Ga₄TeSe₃ (space group #156) was studied in HSE06@PBE, where its computed energy gap equals 0.84 eV. scandium tantalum niobium oxide (Sc₂TaNbO₈) (space group #5) (lattice parameters set to Y₂TaNbO₈ values) was studied in PBE, where its computed energy gap equals 3.22 eV. Ge₂SnMgO₄ (space group #99) (pressure: 6 GPa) was studied in PBE, where its computed energy gap equals 1.32 eV. PdSe2O5 (space group C2/c) (-2% biaxial strain in the (010) plane) was studied in HSE06@PBE, where its computed energy gap equals 2.43 eV. Within HSE06, hafnium zirconium titanium oxide (Hf₂ZrTiO₈) (space group #111) is found to have a computed energy gap of 5.18 eV. Within PBE, WSi₃O₈ (space group #5) ([001] axis strained uniaxially by -1%) is found to have a computed energy gap of 1.26 eV. Within LDA, cadmium manganese zinc selenide (CdMnZnSe₃) (space group #44) (remark: not the ground state) is found to have a computed energy gap of 0.27 eV. Within HSE06, SiGe (space group #160) is found to have a computed energy gap of 0.99 eV. In the lab, Si0.5Ge0.5 (alloy, amorphous) shows an optical gap of 1.43 eV (film, hydrogenated a-Si,Ge:H, about 50 at.% Ge, magnetron sputtered, Tauc plot). Within PBE, tin carbide (SnC) (space group #160) (+1.5% equibiaxial strain in (0001)) is found to have a computed energy gap of 0.52 eV. Within HSE06, cobalt(II) selenide (CoSe) (space group #194) (pressure: 3 GPa) is found to have a computed energy gap of 0.00 eV. HfSnGe₂O₈ (space group #82) ([001] axis strained uniaxially by -0.8%) was studied in HSE06@PBE, where its computed energy gap equals 4.25 eV. HfSSe (space group #156) was studied in B3PW91, where its computed energy gap equals 1.81 eV.